Computed values

r2SCAN+U run on SmMn(SeO3)2Cl (space group P-1) finished: elastic constant C45 = 5.1 GPa, elastic constant C46 = 2.5 GPa, elastic constant C56 = -1.5 GPa
r2SCAN run on Ca2CuGa3 (space group Cm, no. 8) finished: colour parameter L* = 80, a* coordinate in CIELAB color space = -4, colour coordinate b* = 0.00, C* = 4
r2SCAN run on Ni2Pd4As3 (space group Amm2) finished: principal component of the electric field gradient at the nickel site = -1.39 ×10²¹ V/m², Ni-site field-gradient asymmetry parameter = 0.32, magnitude of e²qQ/h at the Ni site = 5.46 MHz, highest ν_NQR(Ni) = 2.77 MHz
r2SCAN run on Pt2AuIn (space group P4/mmm, no. 123) finished: Pt 5d orbital occupancy per atom = 9.1, centre of gravity of the occupied Pt 5d states with respect to the Fermi energy = -2.97 eV, Au 5d orbital occupancy per atom = 9.6, centre of gravity of the occupied Au 5d states with respect to the Fermi energy = -4.74 eV, In 5s orbital occupancy per atom = 1.2, centre of gravity of the occupied In 5s states with respect to the Fermi energy = -6.30 eV
r2SCAN run on La2Ni3AlSn4 (space group P-4m2, no. 115) finished: interband imaginary permittivity ε″ at 3 eV = 14, interband imaginary permittivity ε″ at 5 eV = 9.4
r2SCAN run on La2Pd6B (space group P-3m1) finished: interband imaginary permittivity ε″ at 3 eV = 16, interband imaginary permittivity ε″ at 5 eV = 10
r2SCAN run on TlEr2Cu3S5 (space group Cmcm, no. 63) finished: principal component of the electric field gradient at the thallium site = 5.14 ×10²¹ V/m², Tl-site field-gradient asymmetry parameter = 0.18
r2SCAN run on Ca2Pt4AlSi3 (space group P-4m2, no. 115) finished: distance between the nearest platinum and silicon atoms = 2.38 angstrom, distance between the nearest platinum and aluminum atoms = 2.49 angstrom, distance between the nearest calcium and platinum atoms = 3.16 angstrom